DFT results

Task: estimate the WC result for RbIn2 [Imma] (remark: doubtful: it includes the strain energy of another functional's geometry).
Answer: formation energy -0.14 eV/atom

Task: estimate the r2SCAN+rVV10 result for Nb5VC6 [P-3m1].
Answer: formation energy -0.66 eV/atom

Task: estimate the DFT-PBEsol result for Sb3AlNAs3 [Cm] (+3% biaxial strain in the (001) plane).
Answer: volume 24.8 Å³/atom

Q: What does SevenNet-l3i5 (machine-learned potential) give for Ru5TiSi4 [P4/mmm]?
A: The formation energy is -0.65 eV/atom.

Q: What does rVV10 give for NbReMo2Se8 [Pmm2] (+3% biaxial strain in the (010) plane)?
A: The density of states within about 0.4 eV of the Fermi level is 0.470 states/eV per atom, the energy relative to the unstrained cell is 19.85 meV/atom and the mean in-plane stress, positive in tension is 4.826 GPa.

Q: What does hybrid DFT (HSE06) give for Li3AgBr2 [I4/mmm]?
A: The density is 3.806 g/cm³, the mean distance to the nearest neighbour is 2.692 Å, the lattice constant a is 3.841 Å, the lattice constant c is 17.06 Å and the mean distance from the Li site to its 6 nearest neighbours is 2.760 Å.

Q: What does hybrid DFT (HSE06) give for K5AuI3Br [Cm] (remark: doubtful: it includes the strain energy of another functional's geometry)?
A: The energy of mixing from K5AuI4 and K5AuBr4 in the C2/m structure is 3.819 meV/atom.

Task: estimate the optB88-vdW+SOC result for HfMnRu2 [P4/mmm].
Answer: theoretical band gap 0.00 eV